According to r2SCAN with HSE06 band edges, O vacancy in Sr8PtSi2O14 (C2) (site 4c at 0.04 0.5 0.76, in the growth that favours it most) (remark: further charges may be stable) has a formation energy (E_F = E_g/2) of 1.49 eV.
According to r2SCAN+rVV10 with HSE06 band edges, F vacancy in C13H8AgF3N2O3S2 (P-1) (site 2i at 0.33 0.92 0.91, in equilibrium with the phases into which the crystal would decompose) has a formation energy (E_F = E_g/2) of 1.40 eV.
At the r2SCAN with HSE06 band edges level, an O monovacancy in Bi3InO6 (R-3, no. 148) (18f site at (0.06, 0.2, 0.39), most favorable growth conditions for the defect) (remark: further charges may be stable) shows a formation energy (E_F = E_g/2) of 0.78 eV.
At the r2SCAN+rVV10 with HSE06 band edges level, vanadium substituting for Cd in ordered CdTe0.75S0.25 (Pmm2, no. 25) (Wyckoff position 1b at (0, 0.5, 0.06), most favourable chemical potential limit for the defect) shows a formation energy (E_F = E_g/2) of 1.48 eV.